Calculated properties

ωB97M-V/C-PCM//B3LYP-D4 run on aqueous-phase hydrolysis of the Si-C linkage by H₃O⁺ in the SiF₃-CH₃ cluster representing a low-κ organosilicate dielectric, plus 2 explicit H2O, etchant conc. 1 M, proceeding associatively (remark: this method missed its lab check; probably too high, as the hydronium must stay beside the bond) finished: ΔG of the reactant complex vs. separated reactants (25 °C) = 44.2 kJ/mol, G(adduct intermediate) − G(separated reactants) at 25 °C = 78.1 kJ/mol, Gibbs energy of the second transition state relative to the separated reactants (Si-O forms, Si-C breaks and 2 H transfers, 25 °C) = 198.3 kJ/mol, free energy of the product complex with respect to the isolated reactants at 25 °C = -7.8 kJ/mol
LC-ωPBE-D3(BJ)/SMD//B3LYP-D4 run on the aqueous oxidation of the Ge-Ge bond of Ge(GeH3)(OH)2-GeH3 (a cluster model of germanium) by ClO⁻, 3 further explicit waters, etchant at 1 mol/L, multistep oxidation (remark: this method missed its lab check) finished: ΔG of the reactant complex vs. separated reactants (25 °C) = 24.7 kJ/mol, ΔG‡(TS1) vs. separated reactants (Ge–O formation, 25 °C) = 44.9 kJ/mol, G(adduct intermediate) − G(separated reactants) at 25 °C = 46.1 kJ/mol, Gibbs energy of the second transition state relative to the separated reactants (Ge-O forms, Ge-Ge breaks and O-Cl breaks, 25 °C) = 113.5 kJ/mol, free energy of the product complex with respect to the isolated reactants at 25 °C = -340.9 kJ/mol
ωB97M-V/C-PCM//B3LYP-D4 run on aqueous reaction of HOCl with GeH₂(GeH₃)-GeH₃ (a model cluster for germanium) that oxidizes the Ge–Ge bond, etchant conc. 1 M, single-step oxidation, 3 added explicit H₂O (remark: this method missed its lab check) finished: ΔG of the reactant complex vs. separated reactants (25 °C) = 41.0 kJ/mol, Gibbs energy of the transition state relative to the separated reactants (2 Ge-O bonds form, Ge-Ge breaks, O-Cl breaks and H transfer, 25 °C) = 155.2 kJ/mol, free energy of the product complex with respect to the isolated reactants at 25 °C = -254.2 kJ/mol
ωB97M-V/C-PCM//B3LYP-D4 run on aqueous cleavage of the Si-Si bond of SiH(NH2)2-SiH3 (a cluster model of silicon-rich nitride) by HF2⁻, plus 3 explicit H2O, etchant conc. 1 M, proceeding associatively (remark: this method missed its lab check) finished: ΔG of the reactant complex vs. separated reactants (25 °C) = 49.4 kJ/mol, Gibbs free energy of the first intermediate (adduct) relative to the separated reactants at 25 °C = -17.1 kJ/mol, ΔG‡(TS2) with respect to the separated reactants for Si–F bond formation at 25 °C = 36.8 kJ/mol, ΔG(IM2) relative to isolated reactants (adduct, T = 25 °C) = -0.4 kJ/mol, Gibbs energy of the third transition state relative to the separated reactants (Si-Si breaks, 25 °C) = 22.6 kJ/mol, Gibbs free energy of intermediate 3 (bond cleaved, new group on the central atom) relative to the separated reactants at 25 °C = -27.1 kJ/mol
LC-ωPBE-D3(BJ)/SMD//B3LYP-D4 run on aqueous cleavage of the Si-O bond of Si(CH(CH3)2)(OH)2-OSiH3 (a cluster model of a low-k film or a silane's monolayer) by HF, plus 3 explicit H2O, etchant conc. 1 M, proceeding associatively (remark: this method missed its lab check) finished: ΔG of the reactant complex vs. separated reactants (25 °C) = 21.0 kJ/mol, ΔG_TS1 referenced to the separate reactants (Si–F bond making and H transfer, T = 25 °C) = 70.5 kJ/mol, Gibbs free energy of the first intermediate (adduct) relative to the separated reactants at 25 °C = 66.0 kJ/mol, ΔG(IM2) relative to isolated reactants (adduct, T = 25 °C) = 52.5 kJ/mol, free energy of the third transition state (Si-O bond breaking) with respect to the isolated reactants at 25 °C = 56.9 kJ/mol, free energy of the product complex with respect to the isolated reactants at 25 °C = 17.5 kJ/mol
LC-ωPBE-D3(BJ)/SMD//B3LYP-D4 run on cleavage of the Si–Si bond in the Si cluster model Si(OH)₃-SiH₃ by aqueous OH⁻, plus 3 explicit H2O, etchant conc. 1 M, proceeding associatively (remark: this method missed its lab check) finished: ΔG of the reactant complex vs. separated reactants (25 °C) = -8.9 kJ/mol, ΔG_TS1 referenced to the separate reactants (Si–O bond making and H transfer, T = 25 °C) = 40.4 kJ/mol, Gibbs free energy of the first intermediate (adduct) relative to the separated reactants at 25 °C = 21.8 kJ/mol, ΔG(separated reactants → TS2) for Si–Si bond cleavage at 25 °C = 34.1 kJ/mol, ΔG of the second intermediate vs. separated reactants (bond broken, new group bound to the center, 25 °C) = -2.5 kJ/mol, free energy of the third activated complex (H transfer) relative to the sum of the individual reactant free energies at 25 °C = 1.9 kJ/mol
ωB97M-V/C-PCM//B3LYP-D4 run on the aqueous cleavage of the Mo-O bond of MoO2(OH)-OMoO2OH (a cluster model of MoO3) by HO2⁻ (keeping its O-O bond), 3 further explicit waters, etchant at 1 mol/L, a path on which the metal first binds the new group (remark: this method missed its lab check; includes the metal's uptake of water; the metal may hold too few waters; forms with a further bridge, which can be much lower, were left out) finished: ΔG of the reactant complex vs. separated reactants (25 °C) = -96.6 kJ/mol, ΔG of the first intermediate (bond unbroken, new non-aqua ligand on the metal) vs. separated reactants at 25 °C = -96.4 kJ/mol, Gibbs energy ΔG of transition state 2 (transfer of hydrogen) relative to the infinitely separated reactants at 25 °C = -74.1 kJ/mol, ΔG of the second intermediate vs. separated reactants (bond intact, new ligand other than H2O on the metal, 25 °C) = -124.1 kJ/mol, free energy of the product complex with respect to the isolated reactants at 25 °C = -92.5 kJ/mol
ωB97M-V/SMD//B3LYP-D4 run on breaking of the Si-O bond in Si(OH)₃-OH with HF₂⁻ as the aqueous etching species, no further explicit waters, etchant at 1 mol/L, associative path (remark: this method missed its lab check; with so few waters the separated reactants lie too high, so the etchant seems too reactive) finished: ΔG of the reactant complex vs. separated reactants (25 °C) = -7.3 kJ/mol, ΔG‡(TS1) vs. separated reactants (Si–F formation, 25 °C) = 27.7 kJ/mol, G(adduct intermediate) − G(separated reactants) at 25 °C = 9.6 kJ/mol, Gibbs free energy ΔG at 25 °C of the second transition state, in which the Si–O bond breaks and H is transferred, referenced to infinitely separated reactants = 20.7 kJ/mol, free energy of the product complex with respect to the isolated reactants at 25 °C = -30.4 kJ/mol
LC-ωPBE-D3(BJ)/SMD//B3LYP-D4 run on HCl-mediated Al–N bond scission in the AlN model cluster Al(OH)₂(H₂O)-NHAl(OH)₂(H₂O) in water, 1 M pre-complexed etchant, +3 explicit H2O, new metal-ligand bond forms first (remark: this method missed its lab check; includes the metal's uptake of water; the metal may hold too few waters; forms with a further bridge, which can be much lower, were left out) finished: ΔG of the reactant complex vs. separated reactants (25 °C) = -33.3 kJ/mol, ΔG‡(TS1) vs. separated reactants (Al–Cl formation, 25 °C) = -7.0 kJ/mol, relative Gibbs energy ΔG of the intermediate (bond uncleaved, incoming non-water group bound to the metal, 25 °C, separated reactants as zero) = -19.3 kJ/mol, Gibbs free energy of TS2 (Al–N bond cleavage) relative to the separated reactants at 25 °C = 21.5 kJ/mol, free energy of the product complex with respect to the isolated reactants at 25 °C = -62.1 kJ/mol
ωB97M-V/SMD//B3LYP-D4 run on Ge–H cleavage of GeH(GeH₃)₂-H by HF₂⁻ (germanium cluster model, aqueous), no further explicit waters, etchant at 1 mol/L, direct path with no adduct (remark: this method missed its lab check; with so few waters the separated reactants lie too high, so the etchant seems too reactive) finished: ΔG of the reactant complex vs. separated reactants (25 °C) = 24.9 kJ/mol, free energy change at 25 °C from the separate reactants to the transition state for Ge-F bond making, Ge-H bond breaking and H transfer = 125.3 kJ/mol, free energy of the product complex with respect to the isolated reactants at 25 °C = 18.3 kJ/mol
ωB97M-V/SMD//B3LYP-D4 run on the aqueous cleavage of the Si-As bond of Si(OH)3-AsH2 (a cluster model of arsenic-doped silicon) by HF2⁻, 3 further explicit waters, etchant at 1 mol/L, associative path (remark: this method missed its lab check) finished: ΔG of the reactant complex vs. separated reactants (25 °C) = 7.6 kJ/mol, ΔG‡(TS1) vs. separated reactants (Si–F formation, 25 °C) = 58.2 kJ/mol, Gibbs free energy of the first intermediate (adduct) relative to the separated reactants at 25 °C = 33.3 kJ/mol, ΔG of the second intermediate vs. separated reactants (bond broken, new group bound to the center, 25 °C) = 15.1 kJ/mol, free energy of the product complex with respect to the isolated reactants at 25 °C = -84.0 kJ/mol
ωB97M-V/C-PCM//B3LYP-D4 run on the aqueous cleavage of the Ge-O bond of Ge(OH)3-OGe(OH)3 (a cluster model of GeO2) by water, 3 further explicit waters, in pure water, associative path (remark: this method missed its lab check) finished: ΔG of the reactant complex vs. separated reactants (25 °C) = 1.1 kJ/mol, Gibbs free energy of the first intermediate (adduct) relative to the separated reactants at 25 °C = 33.0 kJ/mol, ΔG(IM2) relative to isolated reactants (adduct, T = 25 °C) = 51.4 kJ/mol, Gibbs free energy of the third intermediate (adduct) relative to the separated reactants at 25 °C = 23.5 kJ/mol, relative Gibbs energy of TS4 (Ge-O bond breaking, 25 °C, separated reactants set to zero) = 29.4 kJ/mol, free energy of the product complex with respect to the isolated reactants at 25 °C = 15.0 kJ/mol
LC-ωPBE-D3(BJ)/SMD//B3LYP-D4 run on SiO₂ etching by aqueous HF₂⁻ plus NH₄⁺ (cluster Si(OH)₃-OSi(OH)₃, Si-O bond broken), associative mechanism, 3 additional explicit waters, preformed etchant complex at 1 mol/L (remark: this method missed its lab check) finished: ΔG of the reactant complex vs. separated reactants (25 °C) = 0.2 kJ/mol, ΔG‡(TS1) vs. separated reactants (Si–F formation, 25 °C) = 39.5 kJ/mol, Gibbs free energy of the first intermediate (adduct) relative to the separated reactants at 25 °C = 25.4 kJ/mol, ΔG(IM2) relative to isolated reactants (adduct, T = 25 °C) = 35.2 kJ/mol, free energy of the third transition state (Si-O bond breaking) with respect to the isolated reactants at 25 °C = 43.4 kJ/mol, free energy of the product complex with respect to the isolated reactants at 25 °C = 10.3 kJ/mol
PBE0-D3(BJ)/SMD//B3LYP-D4 run on Si-Ge bond oxidation by H₂O₂ + NH₃ in water (SiGe, cluster model Si(GeH₃)(OH)₂-GeH₃), stepwise oxidation by 1 molar preassociated etchant with 3 added explicit waters (remark: this method missed its lab check) finished: ΔG of the reactant complex vs. separated reactants (25 °C) = 9.4 kJ/mol, ΔG_TS1 referenced to the separate reactants (Si–O bond making and H transfer, T = 25 °C) = 40.6 kJ/mol, G(adduct intermediate) − G(separated reactants) at 25 °C = 27.3 kJ/mol, free energy of the second transition state (formation of the Ge-O bond, cleavage of the Si-Ge and O-O bonds and hydrogen transfer) with respect to the isolated reactants at 25 °C = 36.2 kJ/mol, free energy of the product complex with respect to the isolated reactants at 25 °C = -432.5 kJ/mol
DLPNO-CCSD(T)/CBS//B3LYP-D4 plus ωB97M-V/SMD solvation run on Si–O bond cleavage by aqueous F⁻ in the low-k organosilicate cluster model Si(CH₃)₃-OSiH₃, plus 3 explicit H2O, etchant conc. 1 M, proceeding associatively (remark: this method missed its lab check) finished: ΔG of the reactant complex vs. separated reactants (25 °C) = 38.4 kJ/mol, ΔG‡(TS1) vs. separated reactants (Si–F formation, 25 °C) = 93.5 kJ/mol, G(adduct intermediate) − G(separated reactants) at 25 °C = 80.4 kJ/mol, Gibbs free energy of TS2 (Si–O bond cleavage) relative to the separated reactants at 25 °C = 87.9 kJ/mol, free energy of the product complex with respect to the isolated reactants at 25 °C = 55.2 kJ/mol
ωB97M-V/SMD//B3LYP-D4 run on Si–N bond rupture upon NH₃ attack on the silicon nitride model compound Si(NHSiH₃)₂(OH)-NHSiH₃ in aqueous media, plus 3 explicit H2O, etchant conc. 1 M, proceeding associatively (remark: this method missed its lab check) finished: ΔG of the reactant complex vs. separated reactants (25 °C) = 24.9 kJ/mol, ΔG‡(TS1) vs. separated reactants (Si–N formation, 25 °C) = 89.4 kJ/mol, G(adduct intermediate) − G(separated reactants) at 25 °C = 82.2 kJ/mol, free energy of the product complex with respect to the isolated reactants at 25 °C = 27.5 kJ/mol